First-principles data

r2SCAN+rVV10 predicts that C14H28N2O12Zn (P-1) has an enthalpy of formation of -0.63 eV per atom. r²SCAN gives Ag<sub>2</sub>Zn<sub>5</sub> (R-3m, no. 166) a CIE 1976 lightness of 88, an a* of 3, a b* of -2 and a C* of 3. r²SCAN predicts that YFe<sub>6</sub>Co<sub>6</sub> (Immm, no. 71) has an average volume per atom of 12.7 Å³/atom. r2SCAN shifted to the HSE06 gap predicts that Fr<sub>3</sub>La(AsO<sub>4</sub>)<sub>2</sub> (P-3m1, no. 164) has a long-wavelength refractive index of 1.74, an ε<sub>∞</sub> of 3.04, an index of refraction n for 589 nm light of 1.77, a long-wavelength Δn of 0.012, a 589 nm birefringence of 0.013 and a reciprocal dispersive power of 50. r²SCAN gives Ca<sub>4</sub>InGa (C2/c, no. 15) an average volume per atom of 31.8 Å³/atom. r2SCAN+rVV10 predicts that TlCu2Br2Cl (Cmcm) has an unsigned quadrupole coupling constant (QCC) of Cl of 6.92 MHz and a highest ν<sub>NQR</sub>(Cl) of 3.47 MHz. r2SCAN+rVV10 gives C8H8Cl2N4Zn (Ccce) a distance to the convex hull of 248 meV atom⁻¹, a cohesive energy per atom of 4.69 eV per atom and a crystallographic density D<sub>x</sub> of 1.85 g/cc. r²SCAN gives Sc<sub>3</sub>MnZn<sub>2</sub> (P4/mmm, no. 123) an avg. Bader vol. (Sc) of 12.6 Å^3, an avg. Bader vol. (Mn) of 25.4 Å^3 and an avg. Bader vol. (Zn) of 24.8 Å^3. GW (G₀W₀@r2SCAN) predicts that SbSiSe3 (R-3) has a calculated E<sub>g</sub> (direct) of 1.18 eV, a Z(VBM) of 0.76, a quasiparticle residue at the bottom of the conduction band of 0.78, a calculated E<sub>g</sub> (with SOC) of 1.09 eV and a calculated lowest direct bandgap including spin-orbit interaction of 1.09 eV. r²SCAN gives Y<sub>6</sub>PdAl<sub>2</sub> (P4<sub>2</sub>/mnm, no. 136) an interband ε<sub>2</sub> at 0.5 eV of 76, an interband ε<sub>2</sub> at 0.75 eV of 47, an interband ε<sub>2</sub> at 1 eV of 37, an interband ε<sub>2</sub> at 1.25 eV of 27, an interband ε<sub>2</sub> at 1.5 eV of 23 and an interband ε<sub>2</sub> at 2 eV of 18. r2SCAN+rVV10 gives CaGeBi (Cmcm, no. 63) an interband ε<sub>2</sub> at 0.5 eV of 62, an interband ε<sub>2</sub> at 0.75 eV of 52, an interband ε<sub>2</sub> at 1 eV of 48, an interband ε<sub>2</sub> at 1.25 eV of 30, an interband ε<sub>2</sub> at 1.5 eV of 25 and an interband ε<sub>2</sub> at 2 eV of 13. r2SCAN+rVV10 predicts that C<sub>4</sub>H<sub>3</sub>O<sub>2</sub>N<sub>2</sub>I (P2<sub>1</sub>, no. 4) has a N 2p electron count per atom (filled states) of 3.5, a mean energy of the filled nitrogen 2p states measured from the valence band edge of -6.03 eV, an I 5p electron count per atom (filled states) of 4.9 and a mean energy of the filled iodine 5p states measured from the valence band edge of -1.69 eV. r2SCAN shifted to the HSE06 gap predicts that BaSrNH (R3m) has a long-wavelength refractive index of 2.31, an ε<sub>∞</sub> of 5.35, an index of refraction n for 589 nm light of 2.55, a long-wavelength Δn of 0.017, a 589 nm birefringence of 0.021 and an E<sub>onset</sub> (direct absorption, α = 1/μm) of 2.68 eV. HSE gives RbSrTiF6 (Imma) a maximum absolute local magnetic moment on Ti (atomic-sphere integration) of 0.71 Bohr magnetons. r2SCAN+rVV10 gives C<sub>7</sub>H<sub>5</sub>ClN<sub>2</sub>O<sub>2</sub> (P-1, no. 2) a nearest-neighbour H–N distance of 1.02 angstrom, a nearest-neighbour C–H distance of 1.09 angstrom, a nearest-neighbour C–N distance of 1.16 angstrom, a nearest-neighbour C–O distance of 1.23 angstrom, a nearest-neighbour spacing d(C–C) of 1.39 angstrom and a nearest-neighbour C–Cl distance of 1.70 angstrom. r²SCAN gives calcite calcium carbonate (R-3c, no. 167) a nearest-neighbour C–O distance of 1.29 angstrom and a nearest-neighbour Ca–O distance of 2.36 angstrom.